At the r2SCAN+rVV10 level, a slab model of the orthorhombic Pca21 HfO2 (011) surface (free-standing, 8 cation layers) (polar axis c, with 1 × (O added as a peroxide) on each face per 37 Å² cell) (remark: not checked against measurements; it may have no barrier to the lower form; only metastable) shows a vacuum level at the polarization's positive face minus that at its negative face of -1.19 eV.
At the PBEsol on r2SCAN+rVV10 geometries level, a slab model of the orthorhombic Pca21 Hf0.5Zr0.5O2 (100) surface (free-standing, 6 cation layers) (polar axis c, Hf and Zr in alternate planes, with 2 HF taken up on each face per 26 Å² cell) (remark: not checked against measurements; sensitive to the arrangement of H) shows a vacuum level at the polarization's positive face minus that at its negative face of -0.16 eV.
At the PBEsol on r2SCAN+rVV10 geometries level, a slab model of the orthorhombic Pca21 ZrO2 (111) surface (free-standing, 5 cation layers) (polar axis c, with 4 H2O taken up on each face per 46 Å² cell) (remark: not checked against measurements; some molecules are loosely bound and turn easily; sensitive to the arrangement of H) shows a vacuum level at the polarization's positive face minus that at its negative face of -2.89 eV.